{"formula": "Pt3Se2Te4", "sg": "Cm", "xc": "SevenNet-l3i5 (machine-learned potential)", "bulk modulus K [GPa]": 21}
{"formula": "TaTe₄", "sg": "P4/mcc", "xc": "PET-OMat-S (machine-learned potential)", "bulk modulus K [GPa]": 31}
{"formula": "VNbTi₂Ta₄B₈", "sg": "C2/m", "xc": "PET-OMat-S (machine-learned potential)", "bulk modulus K [GPa]": 223}
{"formula": "ZrHfSiGeO₈", "sg": "I4̄", "xc": "MACE-MPA-0+D3(BJ) (machine-learned potential)", "bulk modulus K [GPa]": 227}